DFT results

clean (111) surface of rhodium, Cl atom (bonded to 3 Rh of the surface; one of 2 alike) of reacted SOCl2 (split into OS (on Rh) and 2 × Cl (on Rh)), areal coverage of 1.01 per square nanometer by r²SCAN+rVV10 (remark: other products may be lower) => shortest Cl(adsorbate)–Rh(surface) bond length 2.41 Å, length of the longest bond from chlorine to surface rhodium 2.44 Å, z coordinate relative to the highest non-hydrogen atom of the slab without adsorbate 1.9 Å